When K2SnO3 [Pnma] (+4.5% biaxial strain in the (100) plane) is calculated with PBE0@PBE, the calculated smallest direct gap is 4.548 eV.
We ran PBE+D3(BJ) on orthorhombic tin(II) oxide (SnO) [Pmn2_1] (uniaxial [001] strain of -1%) and found that its energy relative to the unstrained cell is 0.178 meV/atom and its uniaxial stress, positive in tension is -0.135 GPa.
We ran GGA-PBE on trigonal CdMnPI [P3m1] (same cell size and shape as MnNiPI) and found that its mean distance to the nearest neighbour is 2.497 Å and its mean distance from the Cd site to its 4 nearest neighbours is 2.653 Å.
We ran GGA-PBE on anatase-type SnO2 [I41/amd] (remark: doubtful) and found that its hole mass (harmonic mean over directions) is 3.572 m_e.
We ran GFN1-xTB (tight binding) on rhombohedral ordered Ga0.75Al0.25N [R-3m] (under biaxial strain of +1.5% in the (0001) plane, other dimensions fixed) and found that its energy relative to the unstrained cell is 4.191 meV/atom and its mean in-plane stress, positive in tension is 3.993 GPa.
When tetragonal Co6WTa [P4/mmm] is calculated with GGA-PBEsol, the bulk modulus is 291 GPa.
When TaW3S7Se [P3m1] (-1.5% biaxial strain in the (0001) plane) is calculated with rev-vdW-DF2, the density of states within about 0.4 eV of the Fermi level is 0.181 states/eV per atom, the energy relative to the unstrained cell is 7.494 meV/atom and the mean in-plane stress, positive in tension is -4.399 GPa.
We ran GLLB-SC on half-Heusler BiCoZr (under biaxial strain of +3% in the (110) plane) and found that its calculated smallest direct gap is 1.677 eV.
We ran rev-vdW-DF2 on trigonal ZrHfSe2Te2 [P-3m1] and found that its formation energy is -1.09 eV per atom.
We ran MACE-MPA-0 (machine-learned potential) on orthorhombic NbTi2Ba3O9 [Cmmm] and found that its formation energy is -3.13 eV per atom.
We ran GGA-PBE on orthorhombic manganese disulphide (MnS2) [Pnnm] (under biaxial strain of +4.5% in the (001) plane) and found that its magnetic moment is 0.00 μB per atom.
When Nb2CN [P4/mmm] is calculated with GGA-PBEsol (remark: without LO-TO splitting), the highest zone-center phonon is 556 cm⁻¹.